DFT results

Formula, Symmetry, System, Functional, Remark, ⁹¹Zr isotropic hyperfine coupling constant [MHz]
monoclinic ZrO2, P21/c, "Cl on O's site next to interstitial H, charge +1, spin 1/2, on the O site with 3 Zr at a mean 2.09 Å, about C1 symmetry, nucleus: Zr with 6 O at 2.11 to 2.27 Å and 1 Cl at 2.44 Å, with the most spin", DD-PBE0 on HSE06 geometries, "hardly checked against measurements for such a metal; this charge is never the stable one; much of the isotropic part may be the PAW potential's error; the isotropic part is numerically unsure by about 3 MHz; the orbital term is left out, and may be large; the isotropic part lacks core polarization", 87.8